When a surface Hf atom (bonded to 5 F and O, and to Cl of the adsorbate; 1.8 Å below the adsorbate-free surface's top heavy atom) beside intact adsorbed ZrCl4 on amorphous HfO2 bearing 6.7 fluorine atoms per square nanometer (areal coverage of 0.84 per square nanometer) is calculated with r2SCAN+rVV10 (remark: one small patch, and a learned potential made the glass; the surface is metastable, as it has a lower form; a bond of the surface opens), the Hf-F bond length (min) is 1.89 Å, the largest bonded Hf–F distance is 2.17 Å, the bond length d(Hf-O) is 1.97 Å and the distance from surface Hf to the bonded Cl atom of the adsorbate is 3.06 Å.